DFT results

antiperovskite InSc3C (Pm-3m, no. 221) | DFT-PBE | E_f -0.68 eV/atom
sodium lithium sulfate (NaLiSO4) (Cc, no. 9) | DFT-HSE06 | E_f -1.92 eV/atom
CsMo3Se3 (P63/m) | DFT-PBE | E_f -0.75 eV/atom
ScPt2In (Fm-3m) | DFT-r2SCAN | E_f -1.01 eV/atom
Eu2PbCaSe4 (Pmmm, no. 47) | DFT-r2SCAN | E_f -1.90 eV/atom
Be3Fe (P6_3/mmc, no. 194) | DFT-PBE | E_f -0.17 eV/atom
Re2B (Pnma, no. 62) | DFT-PBE | E_f -0.21 eV/atom
InY2As (I4_1/amd, no. 141) | DFT-r2SCAN | E_f -0.96 eV/atom